DFT results

compound; system; theory; remark; result
tetragonal CuInS2(110) grown on monoclinic SrNb2O6(010); -; r²SCAN+rVV10 with HSE06 band edges; -; "VBO (CuInS2 − SrNb2O6) 3.14 eV; CBO (CuInS2 − SrNb2O6) -0.18 eV"
Sr/Ga2AsSb(001) interface; -; DFT-r2SCAN; -; interface energy per unit area -2.66 J m⁻²
Si→Sn substitution at the TiSi(101)/Si(001) junction interface; 1.69 × 10¹⁴ atoms per square centimeter; DFT-HSE06; "an idealized interface; the same calculation in r2SCAN failed its lab check"; "dopant segregation energy (interface minus Si bulk) -0.34 eV; interface segregation energy with respect to a bulk-like site in TiSi -1.55 eV; partition energy in TiSi relative to Si 1.21 eV; change in electron barrier height upon doping -0.05 eV"
monoclinic TiS3(001) grown on orthorhombic perovskite BaTiO3(010); -; r²SCAN+rVV10 with HSE06 band edges; -; "VBO (TiS3 − BaTiO3) 1.06 eV; CBO (TiS3 − BaTiO3) -1.37 eV"
AlAs/Al0.5Ga0.5As0.4375Sb0.5625 on In0.4375Ga0.5625As(001); -; HSE06 with spin–orbit coupling; -; "CBO (Al0.5Ga0.5As0.4375Sb0.5625 − AlAs) 0.417 eV; VBO (AlAs − Al0.5Ga0.5As0.4375Sb0.5625) -0.763 eV; computed band gap Eg of AlAs 1.709 eV; computed band gap Eg of Al0.5Ga0.5As0.4375Sb0.5625 1.363 eV"
Fe(110) bonded to NaCl(110) (rock salt type); -; r²SCAN+rVV10 with HSE06 band edges; -; electron Schottky barrier 2.31 eV
Ia-3 La2O3(110) on Fddd Sc2Se3(001); -; r²SCAN+rVV10; -; "work of separation 1.24 J m⁻²; minimum atom–atom distance between film and substrate 1.92 Å; interface dipole -2.22 eV"
Amm2 BaTiO3(010) on Pnma ThS2(011); -; r²SCAN+rVV10; -; "work of separation 1.45 J m⁻²; minimum atom–atom distance between film and substrate 2.14 Å; interface dipole -1.34 eV"
cubic CoSi(100)/cubic ZnSe(110) junction; -; r²SCAN+rVV10; -; "minimum atom–atom distance between film and substrate 2.39 Å; interface dipole -0.35 eV"
W(110) bonded to C(111) (diamond structure); -; r²SCAN+rVV10; -; equilibrium interface separation deq 2.03 Å
hexagonal Hf2S(0001)/corundum-type Mg4Nb2O9(0001) junction; -; r²SCAN+rVV10; this method failed a lab check: work of separation; work of separation 2.63 J m⁻²
cubic GaAs(110) grown on tetragonal AgInS2(110); -; r²SCAN+rVV10 with HSE06 band edges; not checked against measurements; "VBO (GaAs − AgInS2) 0.90 eV; CBO (GaAs − AgInS2) 0.75 eV"
Al3Sc(111) bonded to Ta2C(0001) (anti-CdI2 type); -; r²SCAN+rVV10; -; "work of separation 3.93 J m⁻²; work of adhesion Wad (at most 2γ_metal) 3.00 J m⁻²; Young's contact angle 0 degrees; equilibrium interface separation deq 2.35 Å"
largely disordered Ca/amorphous ZrO2; -; DFT-r2SCAN; "a learned potential made the glass; this method failed its lab check"; effective work function (EWF) 3.394 eV
orthorhombic Ir2Si(001)/rhombohedral Sb2TeSe2(0001) junction; -; r²SCAN+rVV10; -; minimum atom–atom distance between film and substrate 2.56 Å
TaNi2/β-Ga2O3(001) interface; -; r²SCAN with HSE06 band edges; this method failed its lab check; "electron Schottky barrier 0.85 eV; hole Schottky barrier 3.34 eV"
ErGa3 on c-BN(110); -; DFT-r2SCAN; -; interface energy per unit area 3.01 J m⁻²
hexagonal Hf(0001)/hexagonal Na3Sb(0001) interface; -; r²SCAN+rVV10 with HSE06 band edges; this method failed a lab check: a barrier's change between two metals on one substrate; "electron Schottky barrier -0.08 eV; hole Schottky barrier 0.96 eV"
EuSi2/3C-SiC(110) interface; -; DFT-r2SCAN; -; interface energy per unit area 1.83 J m⁻²
AlN/In0.0625Al0.625Ga0.3125N heterojunction, coherently strained to (10−10)-oriented AlN; -; HSE06 with spin–orbit coupling; -; "CBO (In0.0625Al0.625Ga0.3125N − AlN) -0.815 eV; computed band gap Eg of AlN 5.635 eV; computed band gap Eg of In0.0625Al0.625Ga0.3125N 4.453 eV"
HfSn/Ga2AsP(001) interface; -; DFT-r2SCAN; -; interface energy per unit area 0.41 J m⁻²
Sb(01-12)–ML SnO interface; -; r²SCAN+rVV10 with HSE06 band edges; this method failed a lab check: a barrier's change between two contacts, against spectra; "electron Schottky barrier 1.879 eV; hole Schottky barrier 2.11 eV"
TaC/c-BN(110) interface; -; DFT-r2SCAN; -; interface energy per unit area 4.15 J m⁻²
R-3m CuAlO2(01-12) on R3m InSe(0001); -; r²SCAN+rVV10 with HSE06 band edges; -; "VBO (CuAlO2 − InSe) -0.32 eV; CBO (CuAlO2 − InSe) 2.05 eV"
Ir2Si on SiGe(001); -; DFT-r2SCAN; -; interface energy per unit area 0.09 J m⁻²
VGe2/4H-SiC(000-1) interface; -; DFT-r2SCAN; -; interface energy per unit area 2.10 J m⁻²
NiSi2/Si(110) interface, with Zr segregation; -; DFT-r2SCAN; -; interface energy per unit area 0.59 J m⁻²
ErSi on Si(001), with segregated F; -; DFT-r2SCAN; -; interface energy per unit area -0.06 J m⁻²
P-6m2 MoC(10-10) on R-3m NaYS2(10-14); -; r²SCAN+rVV10 with HSE06 band edges; this method failed a lab check: a barrier's change between two metals on one substrate; "electron Schottky barrier 0.97 eV; hole Schottky barrier 2.22 eV"
I-42d MgGeP2(001) on F-43m AlAs(100), fit 2; -; DFT-HSE06; not checked against measurements; "VBO (MgGeP2 − AlAs) -0.15 eV; CBO (MgGeP2 − AlAs) -0.04 eV"
monoclinic La2SiO5(010) grown on tetragonal SnO2(100); -; r²SCAN+rVV10 with HSE06 band edges; -; "VBO (La2SiO5 − SnO2) 1.03 eV; CBO (La2SiO5 − SnO2) 4.42 eV"
VFe/α-Ga2O3(0001) interface; -; r²SCAN with HSE06 band edges; this method failed its lab check; "electron Schottky barrier 0.68 eV; hole Schottky barrier 3.94 eV"